Simulation summary

Crystal  System  Method  Remark  Result
atomic H adsorbed on Ru(0001) precovered with 2.5 chd per nm²  1.59 nm² cell, chd: 1,3-cyclohexadiene  rev-vdW-DF2  this method missed its lab check on clean surfaces  formation energy relative to H2(g) -0.50 eV
the reaction cyclo[CH2CH2CH2CH2CH2CH2CH2CH2]* → cyclo[CH2CH2CH2CH2CH2CH2CH2CH]* + H* on Si-terminated IrSi(011) (axes b < a < c)  -  r²SCAN+rVV10//rev-vdW-DF2  the same calculation in rev-vdW-DF2 missed its lab check  intrinsic activation energy of the surface step, from the adsorbed reactant 0.92 eV; energy of the activated complex relative to the reactant in the gas phase 0.18 eV
indium phosphide (InP)  P vacancy (VP), charge +2, spin 1/2, about C3v symmetry, nucleus: P with 4 In at 2.55 to 2.56 Å, 6.27 Å from the atom with the most spin, mean of 6 alike  DD-PBE0 on HSE06 geometries  this charge is never the stable one; the isotropic part lacks core polarization  isotropic ³¹P hyperfine coupling constant 12.1 MHz; ³¹P anisotropic hyperfine coupling constant b (A∥ = a + 2b) 1.11 MHz
Ir-for-Ta substitution in amorphous Ta75Si25  average over sites  RPBE on r²SCAN geometries  not checked against measurements; a learned potential made the glass; sites were chosen for an easy hop of the host's atom  binding energy with an adjacent tantalum vacancy, positive when binding is favorable 0.05 eV; migration barrier into a neighboring Ta vacancy 1.20 eV; vacancy-hop activation energy relative to Ta self-diffusion (migration barrier difference minus binding energy) 0.69 eV